Simulation summary

r2SCAN+rVV10 predicts that the band of the Si-O stretch of OH bonded to Si (mixed with the bend of OH bonded to Si; motion of the slab's own bonds; the lower in wavenumber of 2 such; 2 modes per cell) at the reacting site before the step O-SiMe3* + SiH2(NEt2)2 → O-SiH2(NEt2)* + SiMe3(NEt2) (earlier: SiMe3(NMe2) binds at O-H and loses NMe2 as HNMe2) on hydroxylated (101) face of α-cristobalite SiO$_2$ with 4.9 OH nm⁻² present as single silanols (cell area 1.6 nm²) (remark: such values missed their lab check in r2SCAN+rVV10) has a harmonic frequency ω of the band's lowest-frequency mode of 892 cm-1, an upper end of the band's harmonic frequency range of 910 cm-1, a harmonic frequency (E ⊥ surface) of 907 cm-1 and a harmonic vibrational wavenumber for polarisation in the surface plane of 897 cm-1.
LC-ωPBE-D3(BJ)/SMD//B3LYP-D4 predicts that SiGe etching by aqueous OH⁻ plus N(CH$_3$)$_4$⁺ (cluster Ge(SiH$_3$)$_3$-SiH$_3$, Ge-Si bond broken) (3 additional explicit water molecules, 1 M preassociated etchant, direct pathway without adduct formation) (remark: this method missed its lab check) has a complexation free energy at 25 °C (reactant complex minus separated reactants) of 25.7 kJ/mol, a G$_{rel}$ of the intermediate after bond scission and attachment of a new group to the center (25 °C, reference: separated reactants) of 129.5 kJ/mol, a Gibbs free energy change from the isolated reactants to the second transition state (hydrogen transfer) at 25 °C of 137.3 kJ/mol and a ΔG$_{PC}$ relative to isolated reactants (T = 25 °C) of 38.8 kJ/mol.